{"formula": "C on N's site in a stack of amorphous HfO2 between TiN(001) electrodes", "case": "in the electrode's outer plane at interface 1, at a site bonded to 5 Ti, 8.6×10¹³ per cm²", "xc": "LAK", "remark": "one site in one model", "Bader charge of the C atom [e]": -1.92}